DFT results

BiSe6Si2 in P21 | r2SCAN+rVV10 | density: 4.83 g/cm³ | energy above competing phases: 31 meV/atom | cohesive energy: 3.58 eV/atom
BiIrO6Sc in R3 | HSE06 | calculated band gap: 1.01 eV
BiLaO6Sn in Pna21 | r2SCAN+rVV10 | volume: 13.9 Å³ per atom
AlMo2N5 in P-1 | r²SCAN | volume: 13.9 Å³ per atom
LiNi2Fe2ScO4(BO3)2 in Pbam | r2SCAN+U | density: 4.39 g/cm³
Fe2Ru3Ga in P-3m1 | r²SCAN | density: 10.20 g/cm³ | energy above competing phases: 12 meV/atom | cohesive energy: 5.31 eV/atom | states at Fermi level: 0.75 per eV per atom
ZrFe5Ge in Pmma | r²SCAN | volume: 13.9 Å³ per atom
AuCuGeSe3 in Pna21 | r2SCAN+rVV10 | density: 6.88 g/cm³ | energy above competing phases: 59 meV/atom | cohesive energy: 3.54 eV/atom
Mn2SiW in Fm-3m | r²SCAN | formation energy: -0.13 eV per atom
CaO5UZn in I4/mmm | r²SCAN | density: 5.69 g/cm³ | energy above competing phases: 264 meV/atom | cohesive energy: 5.66 eV/atom
MgMnSc4 in F-43m | r²SCAN | formation energy: 0.02 eV per atom
B3NO6 in C2 | r²SCAN | calculated least direct gap: 1.44 eV
Ge4Sb2Sn3Te10Zn11 in I-4m2, (001) surface | r2SCAN+rVV10 | surface energy: 0.57 J/m²
Cu2PtSi in C2/c | r²SCAN | density: 11.33 g/cm³ | energy above competing phases: 5 meV/atom | cohesive energy: 4.87 eV/atom | states at Fermi level: 0.27 per eV per atom
niobium dioxide (NbO2) in I4/mmm | PBEsol | magnetic moment: 0.00 μB per atom
Ca2CuO6Ta in P21/c, (11-2) surface | r²SCAN | surface energy: 1.34 J/m²
CaMo3P in R-3m | r²SCAN | density: 6.36 g/cm³ | energy above competing phases: 106 meV/atom | cohesive energy: 4.91 eV/atom | states at Fermi level: 0.39 per eV per atom
Fe3GaSi2Ti3 in P-62m | r²SCAN | magnetic moment: 0.00 μB per atom
O4SnTc in I41md, (111) surface | r²SCAN | surface energy: 1.67 J/m²
N5ScW2 in Cm | r²SCAN | formation energy: -0.91 eV per atom
ruthenium tetroxide (RuO4) in I-43m | r²SCAN | calculated band gap: 2.58 eV
BaMoS3 in P321 | r²SCAN | largest atomic moment: 0.51 μB | magnetisation: 0.00 T
Fe3Zn3As4 in P-6m2 | r2SCAN+rVV10 | formation energy: -0.08 eV per atom
AuCs4In5Rb4Tl6 in R-3 | r2SCAN+rVV10 | shear modulus: 8 GPa | Young's modulus: 21 GPa
Bi2Co2O5 in Iba2 | r2SCAN+U+rVV10 | formation energy: -1.27 eV per atom
Li5P3Si in P21/c | HSE06 | formation energy: -0.70 eV per atom
BaCu2LaO4 in Pmma | PBE0 | calculated band gap: 3.74 eV
CTi4 in Cmce | r²SCAN | volume: 15.1 Å³ per atom
CuMgPd in Imma | r²SCAN | calculated band gap: 0.00 eV
bismuth oxide (Bi2O3) in C2/c | r²SCAN | density: 9.74 g/cm³ | energy above competing phases: 95 meV/atom | cohesive energy: 3.81 eV/atom; vs expt.: Bi2O3 (P21/c): cohesive energy = 3.61 eV per atom (heats of formation); Bi2O3 (bismite, P21/c): density = 9200 kg/m³ (298 K)
Li2S4W in I-42m | r2SCAN+D4 | formation energy: -0.96 eV per atom
AsCu3MnRu in P21/m | r²SCAN | formation energy: -0.12 eV per atom